InGaS₂ (space group R3m, No. 160), 2D slab, layer number N = 1 by PBE+D3(BJ) (remark: doubtful) -> electron affinity (EA) 4.20 eV